{"formula": "cesium potassium chloride (CsKCl6)", "sg": "P2/m", "xc": "r2SCAN+rVV10", "mean Bader basin volume (Cs) [Å³]": 34.6, "mean Bader basin volume (K) [Å³]": 22.4, "mean Bader basin volume (Cl) [Å³]": 28.4}
{"formula": "Cs2NaRhI6", "sg": "Fm-3m", "xc": "r2SCAN+rVV10", "mean Bader basin volume (Cs) [Å³]": 39.9, "mean Bader basin volume (Na) [Å³]": 9.7, "mean Bader basin volume (Rh) [Å³]": 16.3, "mean Bader basin volume (I) [Å³]": 46.8}